Calculated properties

r2SCAN molecular dynamics predicts that the recoil ejection of Ge from the surface of Ge(111), with one H on each top Ge atom (kick along the outward normal to the Ge atom, which has 4 Ge-Ge bonds to the surface and lies 2.34 Å below the highest atom, 1.25 nm² cell at 0 K, one trajectory after a recoil of 11.12 eV) has a Ge restoring force (t = 80.44 fs) of 2.89 eV/Å, a Ge restoring force (t = 98.04 fs) of 2.17 eV/Å, a Ge restoring force (t = 117.84 fs) of 1.33 eV/Å, a Ge restoring force (t = 144.24 fs) of 0.83 eV/Å and a Ge restoring force (t = 177.24 fs) of 0.46 eV/Å.